DFT results

According to r2SCAN+U, Cs3MoF6 (I4/mmm) has an electron mass (in the ab plane) of 0.47 m_e and an electron mass (along c) of 0.56 m_e.
According to r2SCAN shifted to the HSE06 gap, KYb(BH4)4 (C2/c) has a refractive index at long wavelengths of 1.47, an electronic permittivity of 2.17, a refractive index at 589 nm of 1.49, a birefringence at long wavelengths of 0.012, a birefringence at 589 nm of 0.013 and a Abbe number of 62.
At the r2SCAN+rVV10 level, CsCuPS3 (P21/c) shows a band centre from the valence band top (filled shells, S 3p) of -3.10 eV.
According to DFT (r2SCAN), YCu3P2 (C2/m) has a plasma frequency of 2.43 eV, a rms Fermi velocity of 5.44 ×10⁵ m/s, a resistivity times mean free path of 47.0 ×10⁻¹⁶ Ω m², a lowest plasma frequency of 2.24 eV, a highest plasma frequency of 2.58 eV and a resistivity times mean free path along best axis of 42.9 ×10⁻¹⁶ Ω m².